interstitial H near a-SiO₂ on a-InGaZnO₄, model 2, depth of 0.2 Å in amorphous InGaZnO₄ from interface 1, 1 O neighbor(s) in charge state +1, 1 In and 1 Zn neighbor(s) in charge state -1, EF = E_VBM of a-InGaZnO₄, referenced to molecular H₂
functional: HISS
remark: one site in one model; includes a wider rearrangement of the stack; not checked against measurements
formation energy for a defect charge of +1: -3.89 eV

Hf(CH3O)(MeCp)2(CH3)(NH2) adsorbed on Hf/N-terminated HfN(100)
functional: r²SCAN+rVV10//rev-vdW-DF2
remark: the same calculation in rev-vdW-DF2 missed its lab check; the program warned about an electronic state; some starts fell apart, so it may be short-lived
formation energy with Hf(s), CH₄(g), H₂O(g), NH₃(g) and H₂(g) as reference species: 9.13 eV

CH3CHCH adsorbed on Mo(111)
functional: RPBE//rev-vdW-DF2
remark: the same calculation in rev-vdW-DF2 missed its lab check
E_f (vs. CH₄(g), H₂(g)): 2.84 eV

Mo((CH3)3CNH2)(NH) adsorbed on Mo/N-terminated β-Mo2N(001)
functional: r²SCAN+rVV10//rev-vdW-DF2
remark: the same calculation in rev-vdW-DF2 missed its lab check
formation energy referenced to solid Mo and gas-phase CH₄, NH₃ and H₂: 2.18 eV

SiCl adsorbed on Rh(111) with an Si precoverage of 15.9 nm⁻², slab cell with a surface area of 1.01 nm²
functional: RPBE//rev-vdW-DF2
remark: the same calculation in rev-vdW-DF2 missed its lab check on clean surfaces
E_f [SiH₄(g)/HCl(g)/H₂(g) reference]: -0.83 eV
shift in adsorption energy vs. the clean surface (positive if weaker): 1.47 eV

cyclo[C(O)CH2CHCHCHCHCH2CH] adsorbed on Cu(111)
functional: r²SCAN+rVV10//rev-vdW-DF2
remark: the same calculation in rev-vdW-DF2 missed its lab check
E_f [H₂O(g)/CH₄(g)/H₂(g) reference]: 9.67 eV

cyclo[C(CH₂CH₂)CHCHCHCHCH](ads) on Ru(101̄5)
functional: optB88-vdW//rev-vdW-DF2
remark: the same calculation in rev-vdW-DF2 missed its lab check
E_f (vs. CH₄(g), H₂(g)): 5.15 eV

CH3CH2C adsorbed on N/Ti-terminated TiN(100)
functional: r²SCAN+rVV10//rev-vdW-DF2
remark: the same calculation in rev-vdW-DF2 missed its lab check
E_f (vs. CH₄(g), H₂(g)): 3.67 eV

interstitial Cl in amorphous In-Ga-Zn-O with an In:Ga:Zn atomic ratio of 1:3:6, site mean, EF set to the CBM, μ = ½E(Cl₂)
functional: DFT (r2SCAN)
remark: a learned potential made the glass; not checked against measurements
energy of formation for charge state -1: -1.24 eV

F_O in a-InGaZnO₄, where the host O had bonds of 1.82 Å to Ga and 2.10 and 2.11 Å to In, Fermi level at the bottom of the conduction band, with respect to 1/2 F₂ and 1/2 O₂
functional: DD-PBE0
remark: a learned potential made the glass; not checked against measurements; one site in one model; includes a lasting rearrangement of the glass
energy of formation for charge state -1: 0.18 eV

an interstitial O2 molecule in amorphous In-Ga-Zn oxide (In:Ga:Zn = 10:1:1), at a site beside a void where it rests at charge 0 as a triplet O2 molecule, with O bonded to Zn at 2.49 Å, and O bonded to no metal, Fermi level at the conduction band minimum, against O2 gas
functional: hybrid DFT (HSE06)
remark: a learned potential made the glass; not checked against measurements, and a related check on crystals missed; without dispersion; one site in one model; includes a lasting rearrangement of the glass
energy of formation for charge state -1: 0.86 eV
energy of formation for charge state -2: -0.01 eV

absorbed moisture (a single H2O, molecular or as two -OH groups) in amorphous indium-gallium-zinc oxide with a metal atom ratio of 2:1:1, at a site beside a void where it rests at charge 0 as two hydroxyls, with O bonded to Ga at 1.99 Å, In at 2.17 Å, In at 2.49 Å, and O bonded to In at 2.04 Å, In at 2.15 Å, Fermi level at the conduction band minimum, against water vapour
functional: DFT (r2SCAN)
remark: a learned potential made the glass; not checked against measurements, and a related check on crystals missed; without dispersion; one site in one model
energy of formation for charge state 0: -1.70 eV